Simulation summary

- InNbO4 (Cc): PBEsol E − E(P2/c ordering) 58.74 meV/atom
- In4HgTe3 (Fmmm): PBEsol (remark: doubtful) E − E(P2/c ordering) 47.20 meV/atom